{"formula": "bilayer of GaSe-type Ga2SSe (S-Ga-Ga-Se from the bottom) on GaSe sliding from AbbA BaaB to AbbA CbbC stacking", "case": "site order bottom to top, uppercase = anion, coherently strained layers", "xc": "rev-vdW-DF2", "remark": "not checked against measurements", "in-plane lattice constant [Å]": 3.736, "change in the potential step ΔV = V(vacuum above) − V(vacuum below) [mV]": 3.2, "switchable 2D polarization (half the absolute change in out-of-plane dipole moment per unit area) [pC/m]": 0.014}
{"formula": "an intermediate of the gas-phase ligand exchange Co(CH2CHCH2)(CO)3 + Al(CH3)3 → Co(CH3)(CO)3 + Al(CH2CHCH2)(CH3)2", "case": "singlet, with both the old and the new bonds", "xc": "ωB97X-D3(BJ)", "d(Al–C) for the bond formed by the reaction [Å]": 2.39, "MBO of the Al–C bond that forms in the reaction": 0.58}